Computed values

crystal  symmetry  system  method  remark  surface energy per unit area [J m⁻²]
NbFeSb(110)  F-43m, no. 216  thickness t = 12.6 Å  r²SCAN+rVV10  doubtful  2.38
GaTaO4(110)  I4_1/amd, no. 141  thickness t = 4.5 Å  optB88-vdW  doubtful: it includes the strain energy of another functional's geometry  0.97